Computed values

Within rev-vdW-DF2, gaseous Cd2(C12H28NP2Se2)2(Me)2 (C12H28NP2Se2 has SMILES CC(C)P(=[Se])(N=P([Se-])(C(C)C)C(C)C)C(C)C) (from the crystal with space group P-1, 1 formula unit per primitive cell) is found to have a total dipole moment μ_tot of 0.00 D, a lowest harmonic frequency ω_min of 18 1/cm, an average Cd–Se bond length of 2.792 Å and an average Cd–C bond length of 2.186 Å.

A gain peak (mostly the Si-H stretch of SiH3 bonded to O; the 2nd highest in wavenumber of 3 such) in the infrared difference spectrum (after less before, reacting groups only, field normal to the surface, 20 cm-1 line width) of the step O-H* + SiH3(NiPr2) → O-SiH3* + HNiPr2 on amorphous InGaZnO4 with 6.9 OH/nm² (1.2 nm² cell) was studied in r2SCAN+rVV10 (remark: not checked against measurements; one small patch, and a learned potential made the glass; the product may have lower forms), where its infrared intensity per cell of a single line as high as the gain peak equals 32 km/mol.

An O atom (bonded to 1 In and 3 Zn; 3.25 Å from the defect) at an O vacancy (charge +2; the missing O was bonded to 1 In and 3 Zn; nearest metals Zn at 2.1 Å, Zn at 2.3 Å, In at 2.6 Å, Zn at 2.9 Å and Zn at 2.9 Å) in amorphous In-Zn oxide (In:Zn = 1:2) was studied in r2SCAN (remark: not checked against measurements; a learned potential made the glass; without the cell's charged background, about 0.2 eV higher per unit of positive charge; with the core hole its sign may differ), where its O 1s XPS binding energy shift (initial-state approximation) referenced to the mean of all O sites in the defect-free film equals -0.04 eV and its initial-state O 1s core-level binding energy shift relative to the same atom in the defect-free structure equals -0.09 eV.

The reaction Ga-O + H2 → Ga-H + H-O of one molecule with one Ga-O bond in amorphous Ga2O3 (at one 1.92 Å bond picked as typical, with the attacked Ga bonded to 5 O, and the leaving O to 3 Ga at angles of 113° and 115° to the bond) was studied in rev-vdW-DF2 on r2SCAN+rVV10 geometries (remark: the same calculation in r2SCAN+rVV10 missed its lab check on reaction energies; a learned potential made the glass; other bonds change too; the search is unsure in glasses with a metal; reducing the cations instead may be far more favourable), where its reaction energy ΔE referenced to the isolated molecule and the bare glass, negative if favorable equals 1.08 eV.

Within r2SCAN, an added Ir atom in a-GeSe (charge +2, mean over cells' lowest sites) (remark: this method missed its lab check; a learned potential made the glass; charge or spin leaves the guest in some cells) is found to have a NN distance around Ir of 2.38 Å.

Within r2SCAN, a Zn atom (bonded to 5 O at 1.95 to 2.32 Å) in amorphous phase of In-Ga-Zn-O with 2:1:2 cation stoichiometry (defect-free, quenched sample 7) (remark: such values missed their lab check; a learned potential made the glass) is found to have a C_Q(⁶⁷Zn) of -10.7 MHz and a ηQ of 0.43.

Within PBE0-D3(BJ)//ωB97X-D3(BJ), the reactant-side complex (gas-phase ligand exchange, TiHCl3 + AlH3 → TiH2Cl2 + AlH2Cl) (singlet) (remark: not checked against measurements) is found to have a H(298 K) − ΣH(free reactants, 298 K) of -133.3 kJ mol⁻¹.

Within PBEsol, Mg,W co-doped antipolar orthorhombic Pbca ZrO2 with 3.12% Mg and 3.12% W on the cation sites (stress-free, one quasi-random Zr30MgWO64 cell) (remark: not checked against measurements) is found to have a shortest edge length of the pseudo-cubic unit cell of 5.014 Å, a length of the middle pseudocubic axis of 5.066 Å and a longest pseudocubic lattice parameter of 5.237 Å.

Within B3LYP-D4/C-PCM, the third transition state in the aqueous cleavage of the B-N bond of B(NH2)2-NHB(NH2)2 (a cluster model of boron nitride) by F⁻ (3 further explicit waters, etchant at 1 mol/L, associative path; at this point: B-N breaks) is found to have a B–N_LG distance (LG: leaving group) of 2.185 Å and a magnitude of the imaginary wavenumber of 236 1/cm.

Within B3LYP-D4/C-PCM with no outer waters, [Ru(C2H4NO2)(OH)3(H2O)] in aqueous solution (octahedral, triplet, ligand bound by 1 amine N and 1 carboxyl O; ligand, in any protonation state: glycinate) is found to have a Ru–O(carboxyl) bond length of 2.054 Å, a Ru–N(amine) distance of 2.061 Å, a shortest Ru–OH bond length of 1.939 Å, a maximum Ru–O bond length to a hydroxide ligand of 1.946 Å and a Ru–O(H2O) bond length of 2.139 Å.

Within r2SCAN+rVV10, one H2O molecule in amorphous In2O3 (at one cell's lowest site, centred 2.22 Å from the nearest atom of the undisturbed glass, closest contact H to O 1.37 Å, at rest) (remark: a learned potential made the glass; for the intact gas, which may also react with the glass) is found to have a harmonic vibrational frequency of the guest's highest mode with the glass atoms frozen of 2740 1/cm, a harmonic vibrational frequency of the guest's 2nd highest mode with the glass atoms frozen of 1790 1/cm, a 3rd highest harmonic frequency of the guest (host atoms fixed) of 1620 1/cm, a 4th highest harmonic frequency of the guest (host atoms fixed) of 1190 1/cm, a 5th highest harmonic frequency of the guest (host atoms fixed) of 1060 1/cm and a 6th highest harmonic frequency of the guest (host atoms fixed) of 930 1/cm.

An O atom (bonded to 3 Ga at 1.88 to 2.06 Å) in amorphous InGaO_x (In/Ga = 1/5) (defect-free, quenched sample 5) was studied in r2SCAN (remark: such values missed their lab check; a learned potential made the glass), where its C_Q (e²qQ/h) of ¹⁷O equals 2.99 MHz and its ηQ equals 0.82.